DFT results

| formula | case | functional | remark | energy of reaction with all species adsorbed separately [eV] |
|---|---|---|---|---|
| the reaction Mo(N(CH3)2)2* → Mo(CH3NCH2)(N(CH3)2)* + H* on Si-terminated tetragonal MoSi2(112) | - | RPBE//rev-vdW-DF2 | this method puts whole depositions too far uphill | 0.17 |
| reaction Mo(CH3C(O)CC(CH3)O)(acac)2* → Mo(acac)2* + CH3C(O)CC(CH3)O* on Mo(110) | acac: acetylacetonate | RPBE//rev-vdW-DF2 | this method puts whole depositions too far uphill | -1.12 |